Simulation summary

With r²SCAN, we obtain for a random hcp Ru0.667Rh0.333 alloy a ⟨q_Bader(Ru)⟩ of 0.08 e and a ⟨q_Bader(Rh)⟩ of -0.16 e.
With r²SCAN, we obtain for a random hcp Ru0.917Ta0.083 alloy a ⟨q_Bader(Ru)⟩ of -0.12 e and a ⟨q_Bader(Ta)⟩ of 1.37 e.